Calculated properties

| Formula | Space group | System | Method | Result |
|---|---|---|---|---|
| pyrochlore Ta₂Ca₂O₇ | - | interstitial chlorine atom | the study of a defect (r²SCAN, against HSE06's band edges) | ΔHf of the defect at EF = E_VBM + Eg/2 in its most favorable growth limit 4.00 eV; interstitial formation energy at mid-gap (elemental reference) 2.79 eV |
| 24R-SiC | R3m | Mg on Si's site | the study of a defect (r²SCAN, against HSE06's band edges) | ΔHf of the defect at EF = E_VBM + Eg/2 in its most favorable growth limit 3.60 eV |